First-principles data

Crystal, Symmetry, System, Functional, Remark, Result
Ag6 Sb1 Ta1, P4/mmm, -, MACE-MPA-0 (machine-learned potential), -, K0 82 GPa
aluminum monosulfide, Pnnm, -, DFT (PBEsol), -, hole effective mass (harmonic mean over directions) 0.827 m₀; shear modulus (VRH average) 15.83 GPa; VRH-averaged elastic modulus E 40.40 GPa; Poisson's ratio (Hill) 0.276; longitudinal sound velocity vl (polycrystalline) 4.855 km s⁻¹
Mg1 O2 Sc6 Zn1, Fm-3m, biaxially strained by +0.8% in the (110) plane, DFT (PBEsol), -, volume per atom 17 Å3/atom
Fe3 Ni4 Pt1, C2/m, biaxially strained by -1.5% in the (010) plane, PET-OMat-S (machine-learned potential), -, volume per atom 12 Å3/atom
C1 In4 O4, Cmc21, -, DFT (PBEsol), -, volume per atom 18 Å3/atom
BaPdS2, Cmcm, -2% biaxial strain in the (001) plane, optB88-vdW, doubtful, hole effective mass (harmonic mean over directions) 1.240 m₀
Cl4 Cu2 Mg1, Aem2, at 1 gigapascals, DFT (r2SCAN), doubtful: this method may have relaxed the cell to another structure than the given one, electron band mass 0.38 m₀
In5 P1 Sb4, Cmmm, at 1 gigapascals, hybrid DFT (HSE06), -, calculated band gap Eg 0.0 eV